First-principles data

binary-encounter-Bethe (BEB) theory on Hartree-Fock orbitals with an ωB97M-V threshold gives gaseous TiCl3(NH2) (name: amidotrichlorotitanium) (remark: not checked against measurements; Hartree-Fock's electronic state may differ from DFT's) a total ionization cross section at an incident electron energy of 12 eV of 0.161 Å², a total ionization cross section at an incident electron energy of 15 eV of 1.39 Å², a total ionization cross section at an incident electron energy of 20 eV of 4.90 Å², a total ionization cross section at an incident electron energy of 30 eV of 9.58 Å², a total ionization cross section at an incident electron energy of 50 eV of 13.4 Å² and a total ionization cross section at an incident electron energy of 70 eV of 14.3 Å².

rev-vdW-DF2 gives the elementary step CH3C(CH2)CH3* + * → CH3C(CH)CH3* + H* on Mo(110) a breaking C-H bond distance at the TS of 1.64 Å, a magnitude of the TS imaginary frequency with the slab atoms held fixed of 900 1/cm, a transition-state net Bader charge of the adsorbate of -0.87 e and a zero-point energy correction to the forward activation energy of -0.14 eV.

rev-vdW-DF2//r²SCAN+rVV10 predicts that the reaction [C2H3O2]* + Ru(dmbd)(CO)3 → [C2H3O2]Ru(dmbd)(CO)2* + CO (Ru(dmbd)(CO)3 = tricarbonyl(2,3-dimethylbutadiene)ruthenium) at a full inhibitor layer of acetic acid (bound by AcOH → C2H3O2* + ½ H2; 6.7 per nm²), less one molecule per cell, on Cu (111), bare (1.48 nm² cell) (remark: not checked against measurements; an unconfirmed saddle) has a transition-state energy relative to the separated reactants of 1.50 eV and a transition-state energy relative to the adsorbed state of 1.99 eV.

ωB97M-V/SMD//B3LYP-D4 with no outer waters predicts that the aqueous conversion of [Zn(SO4)(OH)(H2O)4]⁻ (octahedral, singlet, ligand bound by 1 sulfuryl O) to [Zn(SO4)(OH)(H2O)3]⁻ (trigonal bipyramidal, singlet, ligand bound by 1 sulfuryl O) (balanced by liquid water; ligand, in any protonation state: sulfate) (remark: not checked against measurements) has a standard-state Gibbs free energy change (25 °C) of -9.9 kJ/mol.

optB88-vdW//r²SCAN+rVV10 gives the reaction Ru(C6H6)(chd·H)* + H2 → RuH(C6H6)(chd·H)* + H* (with that H on an atom that held the fragment) on methylated amorphous SiO2 (a model of SiOCH), with 2.8 Si-CH3 and 1.4 OH per nm², carrying the product of O-H* + Ru(C6H6)(chd) → O-Ru(C6H6)(chd·H)* (1.45 nm² cell) (remark: not checked against measurements; a product has no bond to the surface, and might desorb; one patch of a glass that a learned potential made; other bonds change too; the slab may have a lower form) an E(adsorbed products) − E(separated reactants) of -0.31 eV.

optB88-vdW//r²SCAN+rVV10 gives MoOCl4 adsorbed on a full inhibitor layer of acetic acid (bound by AcOH + OH* → C2H3O2* + H2O; 5.4 per nm²) on amorphous Al2O3 with 7.2×10¹⁴ OH/cm² (1.11 nm² cell) (remark: not checked against measurements; one patch of a glass that a learned potential made; the reference layer relaxed to a lower form; the slab has a lower form) a molecular adsorption energy (negative if bound) of -0.99 eV.

RPBE//r²SCAN+rVV10 predicts that the reaction 1/2 Cl2(g) → Cl(surface) on Cl/Si(100), coverage 3.4 Cl nm⁻², adsorbed on the clean p(2×2) buckled-dimer reconstruction (1.18 nm² cell) (remark: r2SCAN+rVV10 missed its lab check on metals) has a mean differential reaction energy over the range from zero to this coverage of -2.36 eV and a mean reaction energy between 1.7 nm⁻² and this coverage of -2.34 eV.

r²SCAN-D4//ωB97X-D3(BJ) predicts that gaseous Ti(OEt) (name: ethoxotitanium) (remark: the doublet is spin-contaminated, so the true gap may differ much; a ground state's spin is unsure) has a ΔE_elec (doublet − quartet) of 0.19 eV.

rev-vdW-DF2 gives Cl on S's site in free-standing monolayer GaS (remark: a lower bound, as the guest's own compounds aren't counted; not checked against measurements) an E_form of the neutral defect, Ga-rich, Cl reference: Cl2 gas of -0.22 eV and an E_form of the neutral defect, S-rich, Cl reference: Cl2 gas of 1.06 eV.

CCSD(T)//PBE0-D3(BJ) gives the gas-phase reaction Y(NEt2)3 → YH(NEt2)2 + EtN=CHMe (remark: not checked against measurements) a 298 K reaction enthalpy of 185.3 kJ/mol.

rev-vdW-DF2 gives CH3CH(OH)CH2NCH2 on Ni-terminated δ-Ni2Si(100), indexed with b < a < c (remark: this method missed its lab check) an adsorbate binding energy (negative = attractive) of -1.89 eV and an E_form using CH4, NH3, H2O and H2 gases as references of 3.11 eV.

r²SCAN+rVV10 predicts that Mg/Ta co-substituted wurtzite AlN with cation-site fractions of 16.7% Mg and 8.33% Ta ((0001) film at -2% biaxial strain, one quasi-random Al36Mg8Ta4N48 cell) has a Bader charge of Al (average) of 2.50 e, a Bader charge of Mg (average) of 1.69 e, a Bader charge of Ta (average) of 2.50 e and a Bader charge of N (average) of -2.36 e.

DFT-r2SCAN gives an interstitial O atom (O_i) in CuAl2 (space group I4/mcm, no. 140) (most stable site, O next to 4 Al, O taken from O2 gas) (remark: not checked against measurements) a solution energy E_sol excluding zero-point energy of -4.03 eV and a ZPE-corrected solution energy of -4.00 eV.

r²SCAN+rVV10 predicts that a parallel bilayer of HfS2 on ZrS2 with its upper layer shifted 5/12 of the cell's long diagonal from AbC CaB stacking (sites lettered from the bottom, anions in capitals, strained to a common lattice, AbC AbC is at 1/3) (remark: not checked against measurements) has a stacking energy relative to AbC AbC of 10.93 meV per unit cell, a vdW gap d_vdW (atomic plane to atomic plane) of 3.079 Å and an electrostatic potential difference (vacuum above minus vacuum below) of 24.3 mV.

r²SCAN with a full core hole gives an O atom (neighbours Ga at 1.82 Å (which has 4 O), Ga at 1.97 Å (4 O), In at 2.13 Å (6 O), Zn at 2.30 Å (5 O)) in non-crystalline In–Ga–Zn oxide with [In]:[Ga]:[Zn] = 2:2:1 (defect-free, quenched sample 4, 1 eV broadening, energy scale calibrated to ZnO's measured peak) (remark: such values missed their lab check; a learned potential made the glass) an O K-edge absorption onset at a cross section of 0.25 Mb of 532.63 eV, an E_centroid (O K-edge XAS, 528–548 eV) of 539.06 eV, an E_peak (O K-edge XAS, peak 1 of 4) of 534.5 eV, a hν at the 2nd of 4 O K-edge absorption maxima of 539.5 eV, an O K-edge absorption peak energy (3rd of 4 peaks) of 543.5 eV and an O K-edge XANES peak energy (peak 4 of 4) of 545.9 eV.

harmonic transition-state theory on RPBE//rev-vdW-DF2 predicts that the breakup of surface-bound CHOH into an adsorbed COH fragment and one hydrogen adatom on the scandium/silicon-terminated (010) face of ScSi (c the shortest axis, b the longest) (remark: the program warned about an electronic state) has a log10 k_b (s⁻¹ per site, unit coverages) at 300 °C of 4.6.

r²SCAN+rVV10 gives the reaction MoOCl4 → MoOCl3* + Cl* on Pt (111), bare (1.07 nm² cell) (remark: not checked against measurements; its electronic state is in doubt) an E(adsorbed products) − E(separated reactants) of -2.96 eV.

ωB97M-V/C-PCM//B3LYP-D4 gives H2PO4⁻-mediated Ti–O bond scission in the TiO2 model cluster Ti(OH)3-OTi(OH)3 in water (3 further explicit waters, etchant at 1 mol/L, a path on which the metal first binds the new group) (remark: this method missed its lab check; the change with temperature is unreliable; the metal has fewer neighbors than in many solids, so may react far more easily than its film; the metal may hold too few waters; ωB97M-V's barriers on metals are below measured ones; forms with a further bridge, which can be much lower, were left out) a log10 of the pseudo-first-order Eyring rate constant per bond in s⁻¹ at 80 °C and 1 mol/L etchant of 1.7 and a log10 of the pseudo-first-order Eyring rate constant per bond in s⁻¹ at 160 °C and 1 mol/L etchant of 3.7.

LAK on r²SCAN geometries gives an O atom (bonded to 2 In and 1 Ga at 1.90 to 2.11 Å) in amorphous In-Ga-Zn oxide (In:Ga:Zn = 4:2:3) (defect-free, quenched sample 1) (remark: such values missed their lab check; a learned potential made the glass) a ¹⁷O quadrupolar coupling constant C_Q of 4.80 MHz.

DFT-r2SCAN predicts that a Ga dangling bond (backed by two As and one O) near the interface of Al2O3 on Ga-terminated GaAs(001) (0.8 Å into the GaAs from interface 1, the upper cation-terminated (001) face of GaAs against Al2O3, total charge 0, reaction: Ga-H + HF → Ga-F + H2) (remark: one path at one site in one model; the products have a lower arrangement; not checked against measurements) has an energy of the final state with respect to the neutral passivated site alone and a free HF molecule of -0.59 eV.

RPBE predicts that non-defect In-O bond near the interface of a-InGaZnO4 covered by a-Al2O3 (2.0 Å into the amorphous InGaZnO4 from interface 1, total charge 0, reaction: In-O + NH3 → In-NH2 + H-O) (remark: one path at one site in one model; the bonds that change differ from those named; an end point may not be fully relaxed; more than one step, with one saddle converged; not checked against measurements) has an apparent activation energy relative to the separated neutral site and gas-phase NH3 of 2.09 eV.

HSE06 on r²SCAN+rVV10 geometries gives w-GaN:Yb with Yb at 25% of cation sites (stress-free, one quasi-random Ga36Yb12N48 cell, lowest unconstrained path found for polarization reversal in 48 formula units) (remark: 4f levels left out) a calculated band-gap energy (at the transition state) of 2.88 eV.

PBE0-D3(BJ)//ωB97X-D3(BJ) gives the gas-phase oxidative addition Rh(C2H4)(acac) + SiH2Cl2 → Rh(SiH2Cl)(C2H4)(acac)Cl (acac: acetylacetonate) (remark: the same calculation in ωB97M-V missed its lab check on activation energies) a ΔH‡(298 K) relative to separated reactants on the singlet surface of -91.1 kJ/mol.

HSE06-D3(BJ)//r²SCAN+rVV10 predicts that the reaction SiHCl3(g) → SiHCl2* + Cl* (dissociative adsorption; SiHCl2 goes to the C atom and Cl to the Si atom) at two bonded surface atoms (bare Si and bare C) on 4H-SiC (11-20) surface with the remaining sites H-covered (1.07 nm² cell) (remark: not checked against measurements) has a binding energy before reaction (negative if bound) of -0.71 eV and a reaction energy relative to the separated reactants of -2.81 eV.

ωB97X-D3(BJ) gives the transition structure for gas-phase silyl-group transfer between RuCl2(CO)3 and SiH4 to form Ru(SiH3)Cl(CO)3 and HCl (singlet path) a modulus of the imaginary frequency ω‡ of 851 1/cm, a r_Ru–H (extra reactant–reactant bond) of 1.75 Å, a Mayer bond order (MBO) of the additional Ru–H bond linking the reactants of 0.29 and a q_Hirshfeld (first reactant fragment) of -0.02 e.

r²SCAN+rVV10 predicts that a rearranged form of bare monoclinic HfO2(001), after replacing 0.9 O per nm² by S (1.05 nm² cell) (remark: from a provisional projection) has an initial-state average ICOHP of the back bonds to O left unbroken, for surface Hf that gains 1 added S neighbours of -5.12 eV and an average Hf-O back-bond ICOHP after surface modification (unbroken bonds, surface Hf with 1 added S) of -5.21 eV.

HISS predicts that O at an interstitial site in amorphous In-Ga-Zn oxide (In:Ga:Zn = 3:2:1 at. ratio) (at a site where it rests at charge 0 as a peroxide ion, with O bonded to In at 2.15 Å, Zn at 2.17 Å, In at 2.55 Å, and O bonded to Ga at 1.88 Å, Zn at 2.19 Å) (remark: a learned potential made the glass; not checked against measurements, and a related check on crystals missed; one site in one model) has a transition level ε(0/2-) measured down from the CBM of 1.23 eV and a transition level ε(0/2-) measured from the VBM of 2.08 eV.

rev-vdW-DF2 on r²SCAN+rVV10 geometries gives the reaction Si-Si + H2O → Si-OH + H-Si of one molecule with one Si-Si bond in silicon-rich amorphous SiN:H containing 13 at.% hydrogen (modeled as Si52N56H16) (at one 2.26 Å bond picked for a low transition state, with the attacked Si bonded to 3 N and 1 Si, and the leaving Si to 3 N and 1 Si at angles of 96°, 109° and 122° to the bond) (remark: the same calculation in r2SCAN+rVV10 missed its lab check on reaction energies; the glass is a bond-switching model) a Δ_rE relative to the infinitely separated molecule and glass, negative if exoergic of -1.09 eV.

r²SCAN+rVV10 gives zincblende GaN with 25% Er cation substitution (stress-free, one quasi-random Ga36Er12N48 cell) a cell volume normalised by the number of cation sites of 25.34 Å³.

r²SCAN+rVV10 gives the P42/nmc tetragonal modification of ZrO2 (clamped to the polar phase's (001) plane at +1% biaxial strain, in its own lowest orientation) a Bader charge of Zr (average) of 2.69 e and a Bader charge of O (average) of -1.35 e.

r²SCAN-D4//PBE0-D3(BJ) predicts that the gas-phase reaction Sn(NMe2)4 + HF → SnF(NMe2)3 + HNMe2 (remark: not checked against measurements; the reactants first form a complex; the barrier from the reactants' complex may be much higher) has a ΔH^‡ at 298 K for one step, referenced to isolated reactants of -68.4 kJ/mol.

B2GP-PLYP-D3(BJ)//ωB97X-D3(BJ) predicts that the gas-phase dissociative electron attachment e⁻ + In(C5Me5)Me2 → In(C5Me5)Me + CH3⁻ (remark: not checked against measurements) has a thermochemical onset at 0 K of 2.41 eV.